Simulation summary

Crystal, Space group, Method, Remark, Θ_D (elastic) [K]
La2BiTe, "Cmme, orthorhombic", r²SCAN, -, 201.8
Pd8Sn3, "C2/m, monoclinic", GGA-PBEsol, -, 254.5
Mg2SiS4, "P-3m1, trigonal", GGA-PBEsol, -, 410.2
Al2Ga4SbPAs4, "Cm, monoclinic", MACE-MPA-0 (machine-learned potential), -, 310.4
SbNO, "I212121, orthorhombic", r²SCAN, -, 202.8
SrAuO2, R-3m, GGA-PBEsol, -, 182.8
Ni2Pd2Sn3, "Amm2, orthorhombic", GGA-PBEsol, -, 232.7
La3Sn4Ge2, C2/m, GGA-PBEsol, -, 225.3
CoPt3, "Pm-3m, cubic", AM05, -, 330.2
Li3NpO4, "Fmmm, orthorhombic", GGA-PBEsol, -, 445.2
Al5N3As2, C2, SevenNet-0 (machine-learned potential), -, 471.4
Sr3CaS4, "P4/mmm, tetragonal", r²SCAN, -, 364.0
TaWIrNi5, "Amm2, orthorhombic", GGA-PBEsol, -, 395.7
HfPdFeGa, F-43m, r²SCAN, not the ground state, 294.8
Ga4BSbAs4, "Imm2, orthorhombic", PET-OMAD-S (machine-learned potential), -, 325.3
Mg4La4BiAs3O2, "Amm2, orthorhombic", r²SCAN, -, 338.1